{"compound": "tetragonal Fe2 Mn1 Ni4 Sb4", "space_group": "P4̄2m", "method": "r2SCAN", "highest magnetic moment on any atom [μ_B]": 3.82, "μ_0M [T]": 0.66, "abs(P(E_F)) [%]": 100, "energy advantage of parallel spin alignment over the best alternative arrangement [meV per magnetic atom]": 105.8}
{"compound": "ScBeB", "space_group": "P63/mmc", "method": "r2SCAN", "ρ [g/cm^3]": 3.09, "E_compound − E_competing phases [meV atom⁻¹]": 136, "E_coh per atom [eV atom⁻¹]": 5.07, "DOS at E_F [per eV per atom]": 0.39}
{"compound": "orthorhombic Be1 Ir1 V1", "space_group": "Pnma", "method": "r2SCAN", "volume [Å3/atom]": 11.7}
{"compound": "tetragonal Br1 F4 K1", "space_group": "I4/mcm", "method": "r2SCAN+rVV10", "magnetic moment per atom [Bohr magnetons per atom]": 0.00}
{"compound": "orthorhombic perovskite SrHfO₃", "space_group": "Pnma", "method": "r2SCAN+rVV10", "magnetic moment per atom [Bohr magnetons per atom]": 0.00}
{"compound": "InRhO₃ perovskite", "method": "HSE06", "calculated band gap [eV]": 2.22}
{"compound": "hexagonal Cs1 Cu3 O2", "space_group": "P6₃/mmc", "method": "r2SCAN", "ρ [g/cm^3]": 4.59, "E_compound − E_competing phases [meV atom⁻¹]": 10, "E_coh per atom [eV atom⁻¹]": 3.82}
{"compound": "cubic Eu1 O4 S1", "space_group": "F4̄3m", "method": "r2SCAN", "highest magnetic moment on any atom [μ_B]": 6.91, "μ_0M [T]": 0.91, "energy advantage of parallel spin alignment over the best alternative arrangement [meV per magnetic atom]": 1}